DFT results

crystal, symmetry, case, theory, result
rhombohedral InPbTe, "R-3m, rhombohedral", -, rVV10, density of states within about 0.2 eV of the Fermi level 0.244 states/eV per atom; shear modulus (Hill average) 7.81 GPa; Young's modulus (Hill average) 21.13 GPa; elastic constant C11 32.78 GPa; elastic constant C12 17.38 GPa; elastic constant C13 19.37 GPa
cubic Cu7In, "Fm-3m, cubic", at the lattice parameters of Pt7In, PBEsol, density of states within about 0.2 eV of the Fermi level 0.265 states/eV per atom
tetragonal CoPt2Sn, "P4/mmm, tetragonal", at the lattice parameters of RhPt2Sn, r2SCAN, density of states within about 0.2 eV of the Fermi level 0.395 states/eV per atom; mean Fermi velocity 5.003 10⁵ m/s; spin polarisation near the Fermi level -18.82 %; largest spin moment on one atom 1.964 μB
orthorhombic PdIn, "Pnma, orthorhombic", -, WC, density of states within about 0.2 eV of the Fermi level 0.404 states/eV per atom
rhombohedral CuGeAsTe, "R3m, rhombohedral", at the lattice parameters of CuSiAsTe, r2SCAN, density of states within about 0.2 eV of the Fermi level 0.249 states/eV per atom; mean Fermi velocity 4.613 10⁵ m/s
tetragonal TiVZn4, "P4/mmm, tetragonal", -, WC, density of states within about 0.2 eV of the Fermi level 0.617 states/eV per atom
Pt3Au2Cu, P-3m1, -, r²SCAN+SOC, density of states within about 0.2 eV of the Fermi level 0.492 states/eV per atom
tetragonal HfAsBi, "P4/nmm, tetragonal", -, TM, density of states within about 0.2 eV of the Fermi level 0.283 states/eV per atom
monoclinic MoSSe, "P21/m, monoclinic", -, optB86b-vdW, density of states within about 0.2 eV of the Fermi level 0.241 states/eV per atom
rhombohedral La2Rh3Ge, "R-3m, rhombohedral", -4.5% (0001) biaxial strain, LAK, density of states within about 0.2 eV of the Fermi level 0.519 states/eV per atom
trigonal WVSe2Te2, "P3m1, trigonal", -, SCAN+rVV10, density of states within about 0.2 eV of the Fermi level 0.135 states/eV per atom; spin polarisation near the Fermi level -20.27 %; largest spin moment on one atom 1.103 μB
trigonal Ni2In3, "P-3m1, trigonal", +2% (11-20) biaxial strain, MS0, density of states within about 0.2 eV of the Fermi level 0.318 states/eV per atom
MgCu4S3Te2, R3m, -, HSE06, density of states within about 0.2 eV of the Fermi level 0.594 states/eV per atom
tetragonal TiRu4Al3, "P4/mmm, tetragonal", -, HSE06, density of states within about 0.2 eV of the Fermi level 0.543 states/eV per atom
PbSi3CGe3, Amm2, "+2.25% biaxial strain in the (010) plane, other dimensions held", LDA, "density of states within about 0.2 eV of the Fermi level 0.281 states/eV per atom; energy relative to the unstrained cell 8.373 meV/atom; mean in-plane stress, positive in tension 3.081 GPa"
ScRhNiCu, F-43m, -, HSE06, density of states within about 0.2 eV of the Fermi level 0.264 states/eV per atom; mean Fermi velocity 7.085 10⁵ m/s; shear modulus (Hill average) 47.55 GPa; Young's modulus (Hill average) 128.9 GPa; elastic constant C11 179.6 GPa; elastic constant C12 133.9 GPa
La3N2S, P-3m1, -, HSE06, density of states within about 0.2 eV of the Fermi level 0.202 states/eV per atom
YHfPt4Zn2, P-6m2, -, r2SCAN, density of states within about 0.2 eV of the Fermi level 0.371 states/eV per atom
rhombohedral ordered AgAl0.5In0.5, "R3m, rhombohedral", -, LDA, density of states within about 0.2 eV of the Fermi level 0.307 states/eV per atom; mean Fermi velocity 11.76 10⁵ m/s
ZrNi4Au, F-43m, -, r2SCAN, density of states within about 0.2 eV of the Fermi level 0.592 states/eV per atom
tetragonal ordered Hf0.5Ti0.5Sn, "P4/mmm, tetragonal", at the lattice parameters of HfTiAl2, PBEsol, "density of states within about 0.2 eV of the Fermi level 0.495 states/eV per atom; mean Fermi velocity 5.239 10⁵ m/s; Drude plasma energy (mean over directions) 5.399 eV; Drude plasma energy (in the basal plane) 5.357 eV; Drude plasma energy (along c) 5.480 eV; resistivity times mean free path, ρλ (mean over directions) 11.67 10⁻¹⁶ Ω m²"
tetragonal Pt2CdGa, "P4/mmm, tetragonal", -, LAK, density of states within about 0.2 eV of the Fermi level 0.386 states/eV per atom; mean Fermi velocity 6.689 10⁵ m/s
rhombohedral RuCuAl2, "R3m, rhombohedral", at the lattice parameters of AgCuAl2, PBEsol, "density of states within about 0.2 eV of the Fermi level 0.546 states/eV per atom; Drude plasma energy (mean over directions) 5.104 eV; Drude plasma energy (in the basal plane) 4.264 eV; Drude plasma energy (along c) 6.463 eV; resistivity times mean free path, ρλ (mean over directions) 11.71 10⁻¹⁶ Ω m²; resistivity times mean free path, ρλ (in the basal plane) 14.49 10⁻¹⁶ Ω m²"
orthorhombic In3AlNSb3, "Amm2, orthorhombic", -, MS-PBEl, density of states within about 0.2 eV of the Fermi level 0.237 states/eV per atom